DFT results

Pb₂GeF₈ (C2/m, No. 12) was studied in r2SCAN shifted to the HSE06 gap + SOC, where its static index of refraction (electronic only) equals 1.66, its ε_inf equals 2.74, its index of refraction at 589 nm equals 1.68, its optical anisotropy Δn in the long-wavelength limit equals 0.031, its optical birefringence at 589 nm equals 0.034 and its νd equals 38.

AuNa₅Cl₄ (I4/mmm, No. 139) was studied in r2SCAN shifted to the HSE06 gap + SOC, where its static index of refraction (electronic only) equals 1.86, its ε_inf equals 3.47, its index of refraction at 589 nm equals 1.98, its optical anisotropy Δn in the long-wavelength limit equals 0.100, its optical birefringence at 589 nm equals 0.188 and its direct optical absorption onset E_onset at 1 μm⁻¹ equals 3.05 eV.